Calculated properties

When MoSi$_2$ (C11b), (214) twin boundary is calculated with DFT-r2SCAN, the maximum interstitial hole radius (hole center to nearest nucleus) is 2.28 angstrom.
We ran DFT (LDA) on the tetragonal (P42/nmc) phase of ZrO$_2$ with cation-site La on 3.12% of cation sites and anion-site Cl on 1.56% of anion sites (zero pressure, one Zr$_{31}$LaO$_{63}$Cl SQS) (remark: not checked against measurements; the tetragonal cell is distorted, and is tetragonal only on average) and found that its min(a$_{pc}$, b$_{pc}$, c$_{pc}$) is 5.074 angstrom, its b$_{pc}$ (a$_{pc}$ ≤ b$_{pc}$ ≤ c$_{pc}$) is 5.085 angstrom and its maximum pseudocubic lattice parameter is 5.166 angstrom.
We ran DFT-HSE06 on a Zn-on-La substitution in hexagonal lanthana (minimum-energy configuration at every charge state) (remark: not checked against measurements) and found that its formation energy change ΔE$_{form}$ at the VBM for defect charge -1 and a -1.5% hydrostatic change in cell volume is -24 meV, its formation energy change ΔE$_{form}$ at the VBM for defect charge -1 and a +1.5% hydrostatic change in cell volume is 2 meV, its formation energy at -2% (001) biaxial strain relative to the unstrained crystal, charge state -1, Fermi level at the valence band maximum is -318 meV, its formation energy at +2% (001) biaxial strain relative to the unstrained crystal, charge state -1, Fermi level at the valence band maximum is 80 meV, its formation energy change ΔE$_{form}$ at the VBM for defect charge -1 (uniaxial stress ∥ [100], -1% strain) is -55 meV and its formation energy change ΔE$_{form}$ at the VBM for defect charge -1 (uniaxial stress ∥ [100], +1% strain) is -5 meV.
We ran r2SCAN+rVV10 on an Al atom (in C2H6Al; bonded to 2 C, and to 3 N of the surface) of the adsorbed product of the step N-H* + AlMe3 → N-AlMe2* + CH4 on β-Si3N4(0001) with 6.0 NH2 and 6.0 NH per nm² (coverage 0.67 per nm²) (remark: the product may have lower forms) and found that its length of the shortest aluminum–carbon bond is 2.00 angstrom, its max. Al-C bond distance is 2.01 angstrom, its d$_{min}$(Al_ads–N_surf) is 1.90 angstrom, its d$_{max}$(Al–N_surf) is 2.30 angstrom and its height above the topmost non-hydrogen atom of the adsorbate-free surface is 0.3 angstrom.
When the band of the torsion of OH bonded to Si (the higher in wavenumber of 2 such; one mode per cell) at the reacting site after the step O-H* + SiPh(OMe)3 → O-SiPh(OMe)2* + MeOH on (101)-oriented alpha-cristobalite SiO$_2$ with 4.9 Q3 Si-OH surface sites per nm² (supercell cross-section 1.6 nm²) is calculated with r2SCAN+rVV10 (remark: the product may have lower forms), the fraction of the band's vibrational character from the assigned motion is 56 %.
When the reaction O-[C3H7Cl2Si]* + MoO2Cl2 → O-MoOCl2(O[C3H7Cl2Si])* at a full inhibitor layer of trichloro(propyl)silane (bound by Si(nPr)Cl3 + H* → SiC3H7Cl2* + HCl; 2.7 per nm²) on amorphous Al$_2$O$_3$ surface bearing 7.2 OH groups per nm² (simulation cell cross-section 1.11 nm²) is calculated with rev-vdW-DF2//r2SCAN+rVV10 (remark: not checked against measurements; one patch of a glass that a learned potential made; the slab has a lower form), the reaction energy with the products still adsorbed, referenced to the separated reactants is -0.76 eV.
When migration of the F interstitial in titanium trialuminide in I4/mmm, No. 139 (slowest direction, parallel to [001]) is calculated with r2SCAN + harmonic transition-state theory (remark: not checked against measurements), the log10 of the diffusion coefficient in m²/s at 100 °C is -15.7, the log10 of the diffusion coefficient in m²/s at 400 °C is -11.5, the log10 of the diffusion coefficient in m²/s at 800 °C is -9.6, the activation energy for diffusion from the Arrhenius slope at 400 °C is 0.69 eV and the base-10 logarithm of the Arrhenius prefactor for diffusion in m²/s at 400 °C is -6.4.
We ran ωB97X-D3(BJ) on gaseous [AlF3]2 (name: aluminium trifluoride dimer) and found that its charge on each aluminum atom by Hirshfeld partitioning is 0.72 e, its minimum Hirshfeld atomic charge q(F) is -0.29 e and its most positive stockholder (Hirshfeld) charge of any F atom is -0.15 e.